Simulation summary

According to r2SCAN+D3(BJ), Zn substituting for Se (site 2 of 2) in gamma-GaSe (R3m) (1 in 14) has a lattice constant a of 3.786 Å, a unit-cell edge length c of 23.69 Å, an average nearest-neighbor distance at the 3-coordinate dopant site of 2.438 Å and a volumetric strain based on volume per atom of 0.151 %.
At the r2SCAN level, Lu₂InF₇ (Cmmm) shows a lattice constant a of 6.892 Å, a b-axis length of 11.13 Å, a unit-cell edge length c of 4.278 Å, a crystal density of 6.047 g/cm^3, a mean NN distance of 2.254 Å and an average nearest-neighbor distance around Lu (CN = 7) of 2.188 Å.
At the r2SCAN level, La₂Co₃CuAs₄ (P-4m2) shows a lattice constant a of 4.233 Å and a unit-cell edge length c of 9.595 Å.
At the r2SCAN+D3(BJ) level, Hf₄ZrSSe₉ (P3m1) shows a lattice constant a of 3.748 Å and a unit-cell edge length c of 30.83 Å.